Computed values

| Formula | Symmetry | System | Theory | Remark | Relative total energy (ferromagnetic start = 0) [meV per Mn atom] |
|---|---|---|---|---|---|
| MnNi3Ga2 | P-3m1 | ↑↑↓ spin order | AM05 | doubtful | 4.616 |
| Hf2Mn3Ir | R-3m | spins 120° order | LDA | doubtful | -2.036 |